- Ni$_{2}$CoRu$_{3}$WTi (space group P$\bar{4}$m2): GGA-PBEsol density of states within about 0.4 eV of the Fermi level 0.915 states/eV per atom, energy of mixing from TiWRu3Co3 and TiWRu3Ni3 in the P-4m2 structure -0.980 meV/atom
- Ta$_{2}$CN (space group P$\bar{6}$m2), neutral $\mathrm{C_{N}}$, supercell of 32 atoms: vdW-DF-C09 density of states within about 0.4 eV of the Fermi level 0.538 states/eV per atom